1. bare α-Al2O3(0001), gain peak (mostly the C-H stretch of CH3 bonded to N; the higher in wavenumber of 2 such) in the infrared difference spectrum (after less before, reacting groups only, field normal to the surface, 20 cm-1 line width) of the step SiMe2(NMe2)2 → SiMe2(NMe2)* + NMe2*, 1.4 nm² cell: r2SCAN+rVV10 (remark: such values missed their lab check in r2SCAN+rVV10; other bonds also changed, which the equation doesn't show; the product may have lower forms) harmonic vibrational wavenumber ν̃ 3050 cm⁻¹